DFT results

Crystal	Space group	System	Theory	Remark	Result
splitting of surface-bound CoCl2 into adsorbed CoCl and one chlorine adatom on the silicon-terminated (111) face of CoSi2 precovered with 10.8 hydrogen atoms per square nanometer	-	in-plane cell area 1.12 nm²	harmonic transition-state theory on RPBE//rev-vdW-DF2	-	log10 of the forward rate constant in s⁻¹ (200 °C) 0.8; log10 of the forward rate constant in s⁻¹ (300 °C) 2.9; log10 of the forward rate constant in s⁻¹ (400 °C) 4.4; log10 of the backward rate constant in s⁻¹ (300 °C, per site at unit coverages) -1.1; log10 of the reaction probability per collision from the gas (300 °C, if the layer doesn't block it) 0.0
MgO(111) after surface hydroxylation, with 13.1 OH/nm² in bridging positions	-	surface O atom (bonded to H, and to C of the adsorbate; donating an H bond to F; 2.4 Å above the adsorbate-free surface's top heavy atom) beside reacted CF2 (split into CHFO (with OH from the slab, with no bond to the surface) and F (on Mg)), coverage 1.09 × 10¹⁴ cm⁻²	r2SCAN on r2SCAN+rVV10 geometries	other products may be lower	Bader charge of O (ground state) -1.29 e
ordered Hf0.5Zr0.5O2	Pc, No. 7	F_O–Al_Hf pair, polar orthorhombic phase, Hf and Zr in alternate (001) planes, charge -1, spin 1/2, on the O site with 2 Hf and 1 Zr at a mean 2.11 Å, about C1 symmetry, nucleus: O with 2 Zr at 2.13 to 2.18 Å and 2 Hf at 2.13 to 2.29 Å, 2.18 Å from the atom with the most spin	r2SCAN on HSE06 geometries	in a test radical the isotropic part was over 25% off the all-electron value	isotropic ¹⁷O hyperfine coupling a -12.9 MHz; axial ¹⁷O hyperfine coupling b (A∥ = a + 2b) -5.46 MHz
clean cubic TaN(100) in a distorted geometry	-	surface Ta atom (bonded to 5 N and H, and to C of the adsorbate; 0.7 Å below the adsorbate-free surface's top heavy atom) beside intact adsorbed Pt(MeCp)Me3, coverage 0.65 × 10¹⁴ cm⁻²	r2SCAN ΔSCF on r2SCAN+rVV10 geometries	its lab check passed, but had no case like this; the thin slab distorts; the surface is metastable, as it has a lower form; partly dissociated, with a bond stretched by over 18%; the slab is probably too thin, so it may be 0.4 eV off; its calibration, in a metal, may not carry over	core-level Ta 4f7/2 binding energy (from the Fermi level, calibrated to one measured line) 24.04 eV
4H-SiC	-	Zn_Si defect, h configuration on the Si sublattice, M(q = -1) = 1 μ_B, M(q = -2) = 0 μ_B	DD-r2SCAN	-	transition level above valence band (-1/-2) 1.42 eV; transition level below conduction band (-1/-2) 2.09 eV
wurtzite GaN	P63mc	Sc on Ga's site next to interstitial N, charge +2, Cs symmetry	r2SCAN	-	bond length N-N (at the defect) 1.180 Å; net spin moment 1 μB
an adlayer of C2H4 on Ir(100)	-	1.19 nm² cell	rev-vdW-DF2	a forced packing, past saturation	mean adsorption energy per adsorbate (negative if bound) (7.6 per nm²) -0.82 eV
amorphous indium gallium zinc oxide with an atomic ratio of In:Ga:Zn = 1:4:1	-	O atom (neighbours Ga at 1.84 Å (which has 4 O), Ga at 1.89 Å (4 O), Ga at 1.90 Å (4 O)), pristine structure from quench run 8, 1 eV line broadening, absolute energy scale set by the measured peak of ZnO	r2SCAN with a full core hole	not checked against measurements; a learned potential made the glass	peak cross-section of the O K-edge absorption (1st of 2 peaks) 1.39 Mb; peak cross-section of the O K-edge absorption (2nd of 2 peaks) 0.89 Mb
θ-Al2O3	C2/m, No. 12	Hf_Al defect, charge 0, spin 1/2, on the Al site with 6 O at a mean 1.93 Å, about Cs symmetry, nucleus: O with 3 Al at 1.78 to 1.84 Å, 3.15 Å from the atom with the most spin	HSE06	-	isotropic ¹⁷O hyperfine coupling a -98.3 MHz; axial ¹⁷O hyperfine coupling b (A∥ = a + 2b) -9.19 MHz; quadrupole coupling eQVzz/h of ¹⁷O 3.49 MHz; field-gradient asymmetry η 0.21; net spin on the atom (in its Voronoi cell) 0.079 electrons; net s spin on the atom (in its PAW sphere) 0.010 electrons
interstitial H near the interface of Al2O3 on In0.5Ga0.5As(110)	-	8.0 Å into the In0.5Ga0.5As from interface 2, the lower (110) face of In0.5Ga0.5As against Al2O3, bonded to 1 As at charge +1, bonded to 1 Ga at charge -1	HSE06	one site in one model; one charge is only metastable; its depth differs with its charge; this method missed its lab check	transition level above valence band of amorphous Al2O3 (+1/-1) 4.03 eV; transition level below conduction band of amorphous Al2O3 (+1/-1) 1.41 eV
c-In2O3	-	Mg_In–Mg_In pair, charge -1, spin 1/2, on the In site with 6 O at a mean 2.18 Å and the In site with 6 O at a mean 2.19 Å, about C1 symmetry, nucleus: In with 6 O at 2.14 to 2.24 Å, 4.69 Å from the atom with the most spin	PBEsol on HSE06 geometries	this charge is never the stable one	quadrupole coupling eQVzz/h of ¹¹⁵In -82.7 MHz; net spin on the atom (in its Voronoi cell) 0.003 electrons
monoclinic HfO2	P21/c	La on Hf's site next to Sc on Hf's site, charge -1, spin 1/2, about C1 symmetry, nucleus: O with 1 Sc at 2.04 Å, 1 Hf at 2.07 Å, 1 O at 2.11 Å and 1 La at 2.35 Å, with the most spin	DD-PBE0 on HSE06 geometries	this charge is never the stable one	isotropic ¹⁷O hyperfine coupling a -57.4 MHz; axial ¹⁷O hyperfine coupling b (A∥ = a + 2b) -79.8 MHz; quadrupole coupling eQVzz/h of ¹⁷O -8.20 MHz; net spin on the atom (in its Voronoi cell) 0.487 electrons
Zn in place of Ni at the Σ = 9 (221) symmetric tilt grain boundary (tilt axis [1-10]) in CsCl-type NiAl	-	solute on the Ni site 1.3 Å away from the interface plane, boundary area of 0.74 nm² per solute atom	r2SCAN	not checked against measurements	segregation energy from a substitutional site in bulk NiAl (negative if bound) -0.81 eV
the reaction Ti(CH3)Cl* → Ti(CH3)* + Cl* on C54-TiSi2(131)	-	-	non-spin-polarized r2SCAN+rVV10//rev-vdW-DF2 in VASP	the same calculation in rev-vdW-DF2 missed its lab check; these minima needn't be the lowest	forward barrier from the local minimum just before the transition state 1.438 eV; reverse barrier from the local minimum just after the transition state 0.412 eV
AlN(10-10) (clean surface)	-	F atom (bonded to C; F-C 1.33 Å) of intact adsorbed octafluorocyclobutane, coverage 1.08 × 10¹⁴ cm⁻²	HSE06 ΔSCF on r2SCAN+rVV10 geometries	its lab check passed, but had no case like this; less sure, as electrons probably drifted into a level that the hole pulls down	core-level F 1s binding energy (from the vacuum level of the adsorbate-free surface, calibrated to one measured line) 694.33 eV
reaction Ru(cymene)(chd)* + O* → Ru(cyclo[C(C(CH3)2)CHCHC(CH3)CHCH])(chd)* + OH* on Ru(10-11)	-	chd: 1,3-cyclohexadiene, cymene: p-cymene	optB88-vdW//rev-vdW-DF2	this method puts whole depositions too far uphill; an adsorbate's ring lies on the surface, and has nearly left its metal	reaction energy (each species adsorbed separately) -2.86 eV